Computed values

According to DFT-PBEsol, vanadium segregated at the Mo(001)∥TiN(001) coincidence interface (1 solute per 0.79 nm², 8:9 surface unit cell match, twist angle 45°, TiN strain -0.7% and -0.7%) (remark: the same calculation in r2SCAN missed its lab check; an idealized interface, with no sites tried inside the TiN) has a Rice-Wang strengthening energy per solute atom (positive = strengthening, negative = embrittling), solute remaining on the Mo surface of 0.16 eV.